InAlPAs (Pmm2), +1% uniaxial strain along [100] | PBEsol | maximum first-shell As–neighbour separation r_max 2.606 Å | mean lateral strain ε_lat -0.280 %